Computed values

orthorhombic Nb4CN3 in Pmm2, #25, at a pressure of 6 GPa | GGA-PBE | volume per atom 10.8 Å3/atom
tetragonal Co2ZrSi2 in I4/mmm, #139, -1% isotropic strain within the (110) plane | GGA-PBE | (110) out-of-plane strain 0.610 %
fluorite-type CoSi2 in Fm-3m, -1.5% uniaxial strain along [110] | LDA (remark: without LO-TO splitting) | highest phonon wavenumber at q = 0 (without LO–TO splitting) 356 1/cm
orthorhombic KScPb2S6 in Amm2, #38 | r²SCAN (remark: doubtful) | harmonic mean of the directional hole effective masses 0.338 m_0
quartz (SiO2) in P3221, #154 | LDA (remark: doubtful) | harmonic mean of the directional hole effective masses 3.056 m_0
trigonal Sr3O2S in P-3m1, #164 | GGA-PBEsol | harmonic mean of the directional hole effective masses 0.728 m_0
Hf2ZrS2Se4, two-dimensional structure, uniaxial strain of +0.75% in the sheet plane, transverse to the shortest primitive vector | CHGNet 0.3.0 (machine-learned potential) (remark: without LO-TO splitting) | highest phonon wavenumber at q = 0 (without LO–TO splitting) 261 1/cm
GeSe2, sheet | GGA-PBEsol | workfunction 5.62 eV
monoclinic TaPt3S6Se2 in P2/m, #10, -1% isotropic strain within the (100) plane | PBE+D3(BJ) | longest Pt bond length in the first coordination shell 2.536 Å | (100) out-of-plane strain 1.346 %
hexagonal Ta4ZrN5 in P-6m2, #187 | r²SCAN | N(E) within ~0.2 eV of E_F 0.209 states/eV per atom
monoclinic PtPdSi in Pm, #6 | r²SCAN | theoretical band gap E_g 0.00 eV
orthorhombic TlHg3O2 in Pmma, #51 | MACE-MPA-0 (machine-learned potential) (remark: doubtful: it relaxed to a cell whose proportions differ from the given one's by over 8%) | enthalpy of formation -0.14 eV atom⁻¹